La8Ga6AlTl [Fmm2]
functional: r2SCAN
mean Tl–neighbor distance (2 nearest neighbors): 2.828 Å